DFT results

Task: estimate the HSE06 result for Co6Sn5Al (Cmmm) (at the lattice parameters of Co6Ga5Al).
Answer: calculated electronic band gap 0.0 eV

Q: What does vdW-DF3-opt1 give for HgCd3STe3 (R3m)?
A: The calculated electronic band gap is 0.0 eV.

Q: What does r2SCAN give for V3Cr4 (R-3) (-0.5% uniaxial strain along [0001])?
A: The calculated electronic band gap is 0.0 eV.

Task: estimate the PBEsol result for Ti3TaZn2C2 (P3m1).
Answer: calculated electronic band gap 0.0 eV

Task: estimate the PBEsol result for HfZr2Rh3 (Immm) (-1% biaxial strain in the (001) plane).
Answer: calculated electronic band gap 0.0 eV

Q: What does vdW-DF2 give for Cd3HgS3Se (P4/mmm)?
A: The calculated electronic band gap is 0.0 eV.

Q: What does TASK give for CaTiSeO6 (P312)?
A: The calculated electronic band gap is 3.0 eV.

Task: estimate the CAM-B3LYP+SOC result for BaSr2Lu2O6 (I4/mmm) (at the lattice parameters of BaSr2Sc2O6).
Answer: calculated electronic band gap 7.0 eV

Q: What does GLLB-SC give for SnCl3Br (Pmn21)?
A: The calculated electronic band gap is 5.1 eV.

Task: estimate the r²SCAN+rVV10 result for CaPd3Si2 (P6/mmm).
Answer: calculated electronic band gap 0.0 eV

Task: estimate the revM06 result for SrHOF (P6_3mc) (strained +4.5% in shear between [1-100] and [11-20]).
Answer: calculated electronic band gap 8.1 eV

Q: What does HSE06 give for KPH (P1)?
A: The calculated electronic band gap is 2.8 eV.